Computed values

BLYP+D3(BJ) gives V_P^× in CuK2P [Cmcm, orthorhombic] (supercell of 32 atoms) (remark: doubtful) a net spin magnetic moment per cell of 0.072 Bohr magnetons and a maximum local spin moment of 0.007 Bohr magnetons.
r2SCAN+rVV10 gives Pb_Sc in CsS2Sc [R-3m, rhombohedral] (1 out of 7) a net spin magnetic moment per cell of 0.997 Bohr magnetons and a maximum local spin moment of 0.155 Bohr magnetons.
N12 gives V_Cl^× in AgCl6Fr2In [Fm-3m, cubic] (supercell of 40 atoms) (remark: doubtful) a net spin magnetic moment per cell of 0.000 Bohr magnetons and a maximum local spin moment of 0.000 Bohr magnetons.
r2SCAN+D3(BJ)-ATM gives a neutral K vacancy (site 2 of 2) in K2ScTlBr6 [R3] (30-atom cell) a net spin magnetic moment per cell of 1 Bohr magnetons and a maximum local spin moment of 0.231 Bohr magnetons.
LDA gives Ir_Ge in Ge2N2O [Cm, monoclinic] (1 out of 12) a net spin magnetic moment per cell of 1 Bohr magnetons and a maximum local spin moment of 0.512 Bohr magnetons.
r2SCAN+D3(BJ) predicts that Bi_Te (5-fold site) in β-tellurium monoiodide (1 out of 12) has a net spin magnetic moment per cell of 1 Bohr magnetons and a maximum local spin moment of 0.318 Bohr magnetons.
PBEsol gives I_Se (site 1 of 6) in Cs2P2Se6Zn [P-1, triclinic] (1 out of 24) a net spin magnetic moment per cell of 1 Bohr magnetons and a maximum local spin moment of 0.211 Bohr magnetons.
PBE0 gives H_O (next to 4 La) in lanthanum stannate [Fd-3m, cubic] (1 out of 28) (remark: doubtful) a net spin magnetic moment per cell of 0.500 Bohr magnetons and a maximum local spin moment of 0.032 Bohr magnetons.